Calculated properties

monoclinic ordered Hf$_{0.5}$Zr$_{0.5}$O$_2$ [Pc, #7], Si$_{\mathrm{Hf}}$–Ga$_{\mathrm{Hf}}$ pair, polar orthorhombic phase, Hf and Zr in alternate (001) planes, charge -1, atom: Ga with 6 O at 1.93 to 2.07 Å, part of the defect / r²SCAN ΔSCF (remark: such values missed their lab check, which had only other elements) / ΔE$_B$(Ga 2p) relative to Ga_Hf (q = -1): -0.03 eV / initial-state contribution to the Ga 2p core-level shift relative to substitutional Ga on the Hf site in charge state -1: -0.08 eV / final-state relaxation contribution to the Ga 2p BE shift (reference: Ga on the Hf sublattice at charge -1): 0.05 eV
the gas-phase reaction SeMe → Se + Me / a collision-limit estimate on ωB97M(2)//PBE0-D3(BJ) (remark: not checked against measurements) / log10 k$_∞$ (s⁻¹), upper bound, 200 °C: -13.3 / log10 k$_∞$ (s⁻¹), upper bound, 300 °C: -8.2 / log10 k$_∞$ (s⁻¹), upper bound, 400 °C: -4.6
a-HfO$_2$ with OH coverage of 6.7 nm⁻², surface Hf atom (bonded to 6 O, and to P of the adsorbate; 3.3 Å below the adsorbate-free surface's top heavy atom) beside intact adsorbed PH3, coverage 0.84 × 10¹⁴ cm⁻² / HSE06 ΔSCF on r²SCAN+rVV10 geometries (remark: its lab check passed, but had no case like this; one small patch, and a learned potential made the glass; its calibration, in a metal, may not carry over; less sure for a transition metal in a compound) / Hf 4f7/2 binding energy (referenced to the vacuum level of the adsorbate-free surface, calibrated to one measured line): 20.74 eV
bare tungsten(110), reaction iPrOH → C3H7O* + H* (by C-H scission; iPrOH = isopropanol), surface cell area 1.13 nm² / r²SCAN+rVV10 / C–H separation at the saddle point for the bond that breaks: 1.45 Å / TS imaginary frequency (lower bound): 1096 cm-1
reaction Ru(Me-amd)2(CO)2* + H* → Ru(Me-amd)(CO)2* + HMe-amd* on Al-terminated RuAl(100), HMe-amd: N,N'-dimethylacetamidine, Me-amd: N,N'-dimethylacetamidinate / rev-vdW-DF2 (remark: this method puts whole depositions too far uphill) / reaction energy relative to isolated adsorbed species, without coadsorbate interactions: -2.97 eV
wurtzite-type Al$_{0.67}$Sc$_{0.33}$N with lanthanum substituted on 16.7% of the cation sites, (0001) thin film under -3% biaxial strain, one quasirandom Al$_{24}$Sc$_{16}$La$_8$N$_{48}$ supercell / r²SCAN (remark: the same calculation in r2SCAN+rVV10 missed its lab check) / square of the thickness-mode electromechanical coupling factor k$_t$: 9.4 %
indium gallium oxide (amorphous, 3 In per 1 Ga), O atom (bonded to 3 In; 2.96 Å from the defect) at an O vacancy holding one H (charge -1; as H on metal; the missing O was bonded to 3 In and 1 Ga; nearest metals Ga at 1.3 Å, In at 1.7 Å, In at 2.6 Å, In at 2.6 Å and In at 3.7 Å) / HSE06 on r²SCAN geometries (remark: such values missed their lab check; a learned potential made the glass; metals trap two of the electrons, and in HSE06 such forms are almost never as stable as charge +1) / NQCC C_Q for ¹⁷O: 5.02 MHz
the gas-phase reaction Si(GeH3)Cl3 → SiCl3 + GeH3 / a collision-limit estimate on r²SCAN-D4//PBE0-D3(BJ) (remark: not checked against measurements) / log10 k$_∞$ (s⁻¹), upper bound, 200 °C: -13.0 / log10 k$_∞$ (s⁻¹), upper bound, 300 °C: -7.5 / log10 k$_∞$ (s⁻¹), upper bound, 400 °C: -3.7
gaseous PCl2(SH), name: dichloro(sulfanyl)phosphine / ωB97M-V//ωB97X-D3(BJ) (remark: not checked against measurements) / vertical IE: 9.83 eV / AIE: 9.27 eV / AEA: 1.35 eV / vertical detachment energy of the anion: 3.32 eV
silicon, Pd$_{\mathrm{i}}$, most stable configuration of each charge state / DD-r²SCAN / defect relaxation volume for q = 0: 7.7 Å^3 / slope of the defect formation energy versus biaxial strain in the (001) plane (tensile positive) for charge state 0: -60 meV/% / strain derivative of the defect formation energy under uniaxial tension along [110], charge state 0: -28 meV/%
a-InGaZnO (In:Ga:Zn = 1:3:6), 12 O atoms (those within 4 Å of the defect) at an O vacancy holding one H (charge +1; as H on metal; the missing O was bonded to 1 In, 2 Ga and 1 Zn; nearest metals Ga at 1.8 Å, Zn at 1.9 Å, In at 2.6 Å, Ga at 2.9 Å and Ga at 3.3 Å) / r²SCAN (remark: not checked against measurements; a learned potential made the glass; includes a lasting rearrangement of the glass; without the cell's charged background, about 0.2 eV higher per unit of positive charge) / mean initial-state O 1s core-level shift (CLS) in binding energy vs. the same atoms without the defect: -0.07 eV
an O vacancy near the interface of amorphous Al2O3 on amorphous InGaZn4O7, 3.8 Å into the amorphous InGaZn4O7 from interface 2, at a site bonded to 1 Ga + 1 In + 1 Zn / HISS (remark: one site in one model; a metastable level in HSE06; the glass itself may hold the carrier; the defect moves or rebonds away from this site; a nearby site is lower; a lower state of another sort isn't counted; not converged with the cell's size; a lower structure may be missing; the same calculation in HSE06 missed its lab check) / thermodynamic charge-state transition energy (+2/+1) measured from the valence band top of amorphous InGaZn$_4$O$_7$: 2.86 eV
CH3NCH2 adsorbed on Al-terminated γ-TiAl(110) / detailed balance with unit sticking on optB88-vdW//rev-vdW-DF2 (remark: the same calculation in rev-vdW-DF2 missed its lab check on binding energies) / log10(k$_{des}$/s⁻¹) at 200 °C: 2.4 / log10(k$_{des}$/s⁻¹) at 300 °C: 5.1 / log10(k$_{des}$/s⁻¹) at 400 °C: 7.0
SiF3I adsorbed on Co/Si-terminated CoSi(100) / optB88-vdW//rev-vdW-DF2 (remark: the same calculation in rev-vdW-DF2 missed its lab check) / ΔE$_{ads}$ (negative for stable adsorption): -0.79 eV / ΔE$_{form}$ (ref. HF(g), SiH$_4$(g), HI(g), H$_2$(g)): -5.39 eV
zinc-blende aluminum phosphide [F-43m, #216], Sn$_{\mathrm{Al}}$, [defect] = 1×10²⁰ cm⁻³, q = +1, ignoring scattering from mobile carriers / PBEsol (partly with r²SCAN force constants) + T-matrix and Boltzmann transport (remark: the same calculation in r2SCAN missed its lab check on dopants that give free carriers; the defect's scattering is probably a little low) / lattice thermal conductivity (LTC) at T = 200 K: 55.4 W/(m K) / lattice thermal conductivity (LTC) at T = 400 K: 30.5 W/(m K) / lattice thermal conductivity (LTC) at T = 600 K: 21.2 W/(m K)
gaseous HfHCl2, name: dichlorohydridohafnium / PBE0-D3(BJ)//ωB97X-D3(BJ) (remark: not checked against measurements) / vertical IE: 8.02 eV / AIE: 7.55 eV / vertical electron affinity: 0.92 eV / AEA: 1.01 eV / vertical detachment energy of the anion: 1.12 eV
gaseous Ir(MeCp)(CO)2, name: dicarbonyl(methylcyclopentadienyl)iridium / binary-encounter-Bethe (BEB) theory on Hartree-Fock orbitals with an ωB97M-V threshold (remark: not checked against measurements; Hartree-Fock's electronic state may differ from DFT's) / electron-impact TICS at 50 eV: 21.2 Å² / electron-impact TICS at 70 eV: 23.0 Å² / electron-impact TICS at 100 eV: 22.8 Å² / electron-impact TICS at 200 eV: 18.7 Å² / electron-impact TICS at 500 eV: 11.3 Å² / electron-impact TICS at 1000 eV: 6.90 Å²
gas-phase ion-pair formation e⁻ + Sn(CH2Ph)Cl3 → SnCl3⁻ + CH2Ph⁺ + e⁻ / PBE0-D3(BJ)//ωB97X-D3(BJ) (remark: not checked against measurements) / 0 K thermochemical threshold energy: 5.58 eV
cubic nickel disilicide [Fm-3m, #225], substrate-free layer, 0.62 nm thick, parallel to the (111) plane, 6 atomic layers, Si termination top and bottom, bulk-truncated d$_{12}$(Si–Ni) = 0.78 Å, ordered O adatoms (8 nm⁻²) on the top face only, 300 K, I ∥ [1-21] / PBEsol on rescaled r²SCAN geometries (remark: not checked against measurements; for the clean film: a slightly lower magnetic state may exist) / ballistic conductance normalised by that of the bare film for the same transport direction: 0.614
HF/AcOH-induced Si–O scission in Si(OH)F$_2$-OSiH$_3$ (a cluster mimicking SiO$_2$) in aqueous medium, 3 additional explicit water molecules, 1 M preassociated etchant, associative pathway / ωB97M-V/C-PCM//B3LYP-D4 (remark: this method missed its lab check; the change with temperature is unreliable) / base-10 logarithm of the per-bond Eyring rate in s⁻¹ at 80 °C and a pre-associated etchant concentration of 1 mol L⁻¹: 3.7
β-silicon nitride, H$_{\mathrm{N}}$, +2 charged defect at the 2c N site on the threefold rotation axis / HSE06 (partly with r²SCAN force constants) + T-matrix (remark: not checked against measurements; the defect's scattering is probably a little low; a weak resonance can come from the cell's size; this method makes the pure crystal's conductivity far too high; rough, as a distortion around the defect is nearly unstable) / resonant frequency of phonon–defect scattering: 3.7 THz
C [Fd-3m], B on C's site next to Mg on C's site, in its lowest form at each charge / HSE / lowest principal elastic dipole moment at charge -1 and E$_F$ = E$_v$ (positive sign: defect expands the lattice): 23.5 eV / median eigenvalue of P$_{ij}$ for q = -1 and E$_F$ = E$_v$ (positive = lattice expansion): 37.6 eV / P$_{max}$(q = -1, E$_F$ = E$_{VBM}$), largest eigenvalue of the elastic dipole tensor (positive = expansion): 37.6 eV
RuCl3(ads) → RuCl2(ads) + Cl(ads) on the Ru(0001) surface / harmonic transition-state theory on RPBE//rev-vdW-DF2 (remark: no saddle, as the path falls straight to the products) / log10 of the forward rate constant in s⁻¹ at 200 °C: 12.9 / log10 of the forward rate constant in s⁻¹ at 300 °C: 12.8 / log10 of the forward rate constant in s⁻¹ at 400 °C: 12.7 / log10 of the backward rate constant in site⁻¹ s⁻¹ at 300 °C and unit coverages: 5.3
InGaZnO4 [P2/m], Ir on Ga's site, with its cations ordered, net spin 1 μB at charge +1 and 2 μB at charge 0 / r²SCAN (remark: this method missed its lab check) / charge-state transition level (0/+) referenced to the VBM: 1.40 eV / charge-state transition level (0/+) under the CBM: 0.39 eV
the aqueous reaction Si(OCH3)3(CH2OC(O)(CH2CH2CH3)) + H2O → Si(OH)(OCH3)2(CH2OC(O)(CH2CH2CH3)) + CH3OH, undissociated molecules at 1 mol/L in pure water, no explicit solvent / ωB97M-V/C-PCM//B3LYP-D4 (remark: checked against only a few measurements) / free energy of reaction ΔG$_r$ (T = 25 °C): -15.6 kJ mol⁻¹
gallium zinc oxide (amorphous, 1 Ga per 5 Zn), random atom, pristine / r²SCAN ΔSCF (remark: not checked against measurements; a learned potential made the glass) / highest Zn 2p core-level shift among 4 sites, relative to the mean Zn 2p binding energy of the defect-free film: 0.88 eV / 1σ of the Zn 2p CLS (N = 4 sites): 0.46 eV
cubic palladium [Fm-3m, #225], solute element In at the (111)-oriented free surface, unreconstructed stepped (332) slab, type-B close-packed step edge with a triangular microfacet, terraces 12.7 Å across, 8.2 Å of step per In impurity, with In on an outermost-layer Pd site at the centre of the terrace taken as zero / GGA-PBEsol (remark: not checked against measurements) / site energy for substitution of a step-edge Pd atom: -0.09 eV / site energy for substitution of a top-layer Pd atom at the foot of the step: 0.16 eV / site energy of the solute adsorbed at the step, with a bulk reservoir for the extra palladium atom: 0.30 eV / site energy as a terrace adatom (extra Pd atom referenced to the bulk): 1.06 eV
wurtzite-type Al$_{0.75}$Sc$_{0.25}$N with gallium substituted on 16.7% of the cation sites, (0001) monodomain film, in-plane biaxial strain -1%, a single quasi-random Al$_{28}$Sc$_{12}$Ga$_8$N$_{48}$ configuration / r²SCAN+rVV10 (remark: not checked against measurements) / piezoelectric tensor element e33: 1.74 C/m2 / piezoelectric tensor element e31: -0.71 C/m2 / piezoelectric tensor element e15: -0.35 C/m2 / e31,f piezoelectric coefficient of a substrate-clamped film: -1.50 C/m2
the gas-phase ion-pair formation e⁻ + MoO2MeCl → Mo(O)MeCl⁺ + O⁻ + e⁻ / ωB97M-V//ωB97X-D3(BJ) (remark: not checked against measurements; unsure, as CCSD(T) disagrees) / 0 K thermochemical threshold energy: 13.16 eV
cubic molybdenum [Im-3m, #229], interstitial O paired with Al substituting for Mo, 108-site supercell, pair separation 2.57 Å, 2 common host neighbors, O coordinated by 5 Mo / RPBE on rescaled r²SCAN geometries (remark: not checked against measurements; the interaction reaches far, so further shells and periodic images may matter) / binding energy (positive for attraction): 0.258 eV
gas-phase dissociative electron attachment e⁻ + PH2(NHMe) → PH(NHMe)⁻ + H / PBE0-D3(BJ)//ωB97X-D3(BJ) (remark: not checked against measurements) / 0 K thermochemical threshold energy: 2.50 eV
hydroxylated α-Al$_2$O$_3$(0001) surface with 15.3 bridging OH groups per nm², ordered monolayer of the silanetriol C6H8O3Si (O-H* + R-Si(OH)3 → O-Si(OH)2R* + H2O, R = phenyl), 3.41 molecules per square nanometre, with 2 in the computational cell / BEEF-vdW on rev-vdW-DF2 geometries (remark: not checked against measurements; the silanes aren't cross-linked) / SAM formation energy per molecule vs the unfunctionalized surface and gas-phase precursor (negative if exothermic): 0.09 eV